HSE (33% exact exchange) defect energies in mass action run on CuI, doped with 10^16.5 cm⁻³ Zn, grown at 350 °C with anion share 0.7 finished: log₁₀ of the hole density in cm⁻³ = 19.96
Our DFT code (r2SCAN) run on AlSb:Be ([Be] = 10^20.4 cm⁻³, growth temperature 850 °C, anion share 0.65) finished: log₁₀ of the hole density in cm⁻³ = 20.40, acceptor energy level = 0.0293 eV, thermodynamic supersaturation = 0.212 eV
Our DFT code (r2SCAN) run on lithium-doped ZnSe containing 25 mol% ZnS, with a dopant concentration of 10^15.3 cm⁻³, after growth in 10^−1 bar of hydrogen at 1000 °C and anion share 0.83 followed by annealing at 500 °C (remark: hydrogen from H2 or its compound with the anion, whichever gives it the lower chemical potential) finished: log₁₀ of the hole density in cm⁻³ = 17.41, common logarithm of the compensating charge per cubic centimetre = 12.16, thermodynamic supersaturation = -1.69 eV
HSE (33% exact exchange) defect energies in mass action run on SnS with 35% SnSe, doped with 10^18.62 cm⁻³ Na, grown at 200 °C with anion share 1 finished: log₁₀ of the hole density in cm⁻³ = 18.62, common logarithm of the compensating charge per cubic centimetre = 12.07, thermodynamic supersaturation = 0.0644 eV
Our DFT code (r2SCAN) run on diamond (C) containing 10^17.5 B atoms/cm³, synthesized in 10^−1 bar of hydrogen at 800 °C and subsequently heat-treated at 600 °C (remark: hydrogen from H2 or its compound with the anion, whichever gives it the lower chemical potential) finished: log₁₀ of the hole density in cm⁻³ = 16.42, base-10 logarithm of the equilibrium solubility in cm⁻³ = 18.31, thermodynamic supersaturation = -0.320 eV
VASP (PBEsol with hybrid band edges) run on (Cd, Se) co-doped GaAs–23% AlAs (10^18.65 cm⁻³ Cd, 10^16.5 cm⁻³ Se) grown at 400 °C and anion share 0.39 finished: log₁₀ of the hole density in cm⁻³ = 18.04, thermodynamic supersaturation = 0.582 eV
VASP (PBEsol) run on Nb-doped (10^17.4 cm⁻³) WS2 alloyed with 8% WSe2 and grown at 650 °C with an anion share of 0.75 finished: log₁₀ of the hole density in cm⁻³ = 17.12, acceptor energy level = 0.107 eV, thermodynamic supersaturation = -1.18 eV
Our DFT code (r2SCAN) run on GaAs, doped with 10^19 cm⁻³ Zn, grown at 850 °C with anion share 1 and 10^−1 bar of hydrogen, annealed at 450 °C finished: log₁₀ of the hole density in cm⁻³ = 19.00, acceptor energy level = 0.0222 eV, base-10 logarithm of the equilibrium solubility in cm⁻³ = 20.29, thermodynamic supersaturation = -0.620 eV
VASP (PBEsol) run on Si grown at 1000 °C and doped with Ga to 10^19.8 cm⁻³ finished: log₁₀ of the hole density in cm⁻³ = 19.80, common logarithm of the compensating charge per cubic centimetre = 13.8, base-10 logarithm of the equilibrium solubility in cm⁻³ = 20.06, thermodynamic supersaturation = -0.0870 eV
VASP (PBEsol with hybrid band edges) run on beryllium-doped InAs containing 47 mol% GaAs, with a dopant concentration of 10^16.1 cm⁻³, after growth in 10^−1 bar of hydrogen at 500 °C and anion share 0.2 followed by annealing at 400 °C finished: log₁₀ of the hole density in cm⁻³ = 16.10, acceptor energy level = 0.0173 eV, base-10 logarithm of the equilibrium solubility in cm⁻³ = 18.39, thermodynamic supersaturation = -0.592 eV
Our DFT code (r2SCAN) run on 400 °C-grown Si_(1−x)Ge_x:Ga (x = 35%, Ga concentration 10^19.4 cm⁻³) finished: log₁₀ of the hole density in cm⁻³ = 19.40, acceptor energy level = 0.0288 eV, thermodynamic supersaturation = -0.0582 eV
VASP (PBEsol with hybrid band edges) run on ZnTe:As ([As] = 10^17.5 cm⁻³, growth temperature 320 °C, anion share 0) finished: log₁₀ of the hole density in cm⁻³ = 17.41, acceptor energy level = 0.0495 eV, base-10 logarithm of the equilibrium solubility in cm⁻³ = 17.17, thermodynamic supersaturation = 0.0742 eV
HSE (33% exact exchange) defect energies in mass action run on GaP:Be ([Be] = 10^17.3 cm⁻³, growth temperature 750 °C, anion share 0.45) finished: log₁₀ of the hole density in cm⁻³ = 17.26, thermodynamic supersaturation = -0.611 eV
HSE06 defect energies with mass action run on WS2, doped with 10^20.1 cm⁻³ Nb, grown at 1100 °C with anion share 0.8 finished: log₁₀ of the hole density in cm⁻³ = 19.19, thermodynamic supersaturation = -0.519 eV
VASP (PBEsol with hybrid band edges) run on SnS, doped with 10^18.8 cm⁻³ Ag, grown at 350 °C with anion share 1 finished: log₁₀ of the hole density in cm⁻³ = 18.87, acceptor energy level = 0.00140 eV, common logarithm of the compensating charge per cubic centimetre = 13.81, thermodynamic supersaturation = 0.0383 eV
HSE (25% exact exchange in Si, 33% in Ge) defect energies with mass action run on germanium containing 10^20.62 gallium atoms per cm³, grown in a 10^−2.5 bar hydrogen atmosphere at 900 °C and then heat-treated at 400 °C finished: log₁₀ of the hole density in cm⁻³ = 20.62, base-10 logarithm of the equilibrium solubility in cm⁻³ = 20.72
Our DFT code (r2SCAN) run on silicon containing 10^19.88 boron atoms per cm³, grown in a 10^−2.5 bar hydrogen atmosphere at 900 °C and then heat-treated at 400 °C finished: log₁₀ of the hole density in cm⁻³ = 19.88, thermodynamic supersaturation = 0.105 eV
VASP (PBEsol with hybrid band edges) run on SnSe:K ([K] = 10^19.05 cm⁻³, growth temperature 350 °C, anion share 1) finished: log₁₀ of the hole density in cm⁻³ = 19.05, acceptor energy level = 0.00335 eV, common logarithm of the compensating charge per cubic centimetre = 13.29, thermodynamic supersaturation = 0.0865 eV
Our DFT code (r2SCAN) run on BAs:Be ([Be] = 10^20.05 cm⁻³, growth temperature 900 °C, anion share 0.5) finished: log₁₀ of the hole density in cm⁻³ = 20.05, acceptor energy level = 0.0464 eV, base-10 logarithm of the equilibrium solubility in cm⁻³ = 19.52, thermodynamic supersaturation = 0.265 eV
Our DFT code (r2SCAN) run on Be-doped (10^16.7 cm⁻³) GaAs alloyed with 20% GaP and grown at 1000 °C with an anion share of 0.4 finished: log₁₀ of the hole density in cm⁻³ = 16.69, acceptor energy level = 0.0240 eV, common logarithm of the compensating charge per cubic centimetre = 12.41, thermodynamic supersaturation = -1.53 eV
VASP (PBEsol) run on 4H-SiC, doped with 10^18.35 cm⁻³ Al, grown at 2100 °C with anion share 1 and 10^−4 bar of hydrogen, annealed at 1600 °C (remark: hydrogen from H2 or its compound with the anion, whichever gives it the lower chemical potential) finished: log₁₀ of the hole density in cm⁻³ = 17.71, acceptor energy level = 0.160 eV, base-10 logarithm of the equilibrium solubility in cm⁻³ = 20.62, thermodynamic supersaturation = -1.56 eV
VASP (PBEsol) run on GaSb:Zn ([Zn] = 10^18.16 cm⁻³, growth temperature 400 °C, anion share 0.62) finished: log₁₀ of the hole density in cm⁻³ = 18.71, base-10 logarithm of the equilibrium solubility in cm⁻³ = 20.52, thermodynamic supersaturation = -0.734 eV
Our DFT code (r2SCAN) run on zinc-doped GaAs containing 5 mol% GaP, with a dopant concentration of 10^16.9 cm⁻³, after growth in 10^−2 bar of hydrogen at 700 °C and anion share 0.2 followed by annealing at 500 °C finished: log₁₀ of the hole density in cm⁻³ = 16.88, thermodynamic supersaturation = -1.03 eV
VASP (PBEsol) run on (P, Cl) co-doped ZnTe–1% ZnSe (10^19.85 cm⁻³ P, 10^19.3 cm⁻³ Cl) grown at 1000 °C and anion share 0.32 finished: log₁₀ of the hole density in cm⁻³ = 19.71, acceptor energy level = 0.0453 eV, base-10 logarithm of the equilibrium solubility in cm⁻³ = 20.30, thermodynamic supersaturation = 0.211 eV
VASP (PBEsol) run on Si grown at 1200 °C and doped with B to 10^18.15 cm⁻³ finished: log₁₀ of the hole density in cm⁻³ = 18.12, common logarithm of the compensating charge per cubic centimetre = 13.03, base-10 logarithm of the equilibrium solubility in cm⁻³ = 20.22, thermodynamic supersaturation = -0.735 eV
Our DFT code (r2SCAN) run on WSe2, doped with 10^20.65 cm⁻³ Nb, grown at 1100 °C with anion share 0.52 finished: log₁₀ of the hole density in cm⁻³ = 20.65, base-10 logarithm of the equilibrium solubility in cm⁻³ = 21.08, thermodynamic supersaturation = -0.297 eV
HSE (33% exact exchange) defect energies in mass action run on sodium-doped SnS with a dopant concentration of 10^19.72 cm⁻³, annealed at 250 °C after growth at 550 °C, an anion share of 1 and a hydrogen partial pressure of 10^−2 bar (remark: hydrogen from H2 or its compound with the anion, whichever gives it the lower chemical potential) finished: log₁₀ of the hole density in cm⁻³ = 19.74, common logarithm of the compensating charge per cubic centimetre = 15.73, thermodynamic supersaturation = -0.0662 eV
HSE06 defect energies with mass action run on Ta-doped (10^20.6 cm⁻³) WS2 alloyed with 30% WSe2 and grown at 1100 °C with an anion share of 0.7 finished: log₁₀ of the hole density in cm⁻³ = 20.60, thermodynamic supersaturation = -0.169 eV
VASP (PBEsol) run on ZnTe:Cu ([Cu] = 10^17.5 cm⁻³, growth temperature 320 °C, anion share 0.3) finished: log₁₀ of the hole density in cm⁻³ = 17.37, base-10 logarithm of the equilibrium solubility in cm⁻³ = 17.81, thermodynamic supersaturation = -0.0679 eV
VASP (PBEsol with hybrid band edges) run on Be-doped (10^17.55 cm⁻³) GaAs alloyed with 33% AlAs and grown at 600 °C with an anion share of 0.42 finished: log₁₀ of the hole density in cm⁻³ = 17.48, acceptor energy level = 0.0363 eV, common logarithm of the compensating charge per cubic centimetre = 12.32, thermodynamic supersaturation = -0.431 eV
Our DFT code (r2SCAN) run on Be-doped (10^19.88 cm⁻³) GaAs alloyed with 50% GaP and grown at 1000 °C with an anion share of 0.67 finished: log₁₀ of the hole density in cm⁻³ = 19.88, common logarithm of the compensating charge per cubic centimetre = 15.63, base-10 logarithm of the equilibrium solubility in cm⁻³ = 20.42, thermodynamic supersaturation = -0.301 eV
VASP (PBEsol) run on ZnTe grown at 1000 °C and anion share 1 with P and S doping concentrations of 10^19.1 and 10^20.7 cm⁻³ finished: log₁₀ of the hole density in cm⁻³ = 19.58, acceptor energy level = 0.0447 eV, common logarithm of the compensating charge per cubic centimetre = 15.18, thermodynamic supersaturation = -0.0166 eV